FrLuSe2 (space group R-3m); PET-MAD-S 1.6 (machine-learned potential) (remark: without LO-TO splitting); highest Γ-point phonon frequency 160 1/cm
Hf2ZnN (space group R-3m), -2.4% biaxial strain in the (0001) plane; optB86b-vdW; volume 14.9 Å^3/atom
Al2ScSi (space group I-4m2, no. 119); OFR2; calculated energy band gap 0.00 eV
GeSiTa (space group F222, no. 22); SevenNet-l3i5 (machine-learned potential); heat of formation -0.32 eV/atom